DFT results

Al8P7As in Cm, +1% biaxial strain in the (010) plane / GGA-PBEsol / calculated lowest direct band-gap energy E_dir: 0.439 eV
weberite-type Y3TaO7 in C2221, orthorhombic, under uniaxial strain of -1% in the [010] direction / HSE06@PBE / calculated lowest direct band-gap energy E_dir: 5.748 eV
SrAl2ZrO6 in P4/mmm, tetragonal / HSE06@PBE / calculated lowest direct band-gap energy E_dir: 4.308 eV
HfCl4 (hafnium(IV) chloride) in P2/c, monoclinic, +1% strain along the [001] axis, no transverse cell relaxation / DFT-LDA / calculated lowest direct band-gap energy E_dir: 3.756 eV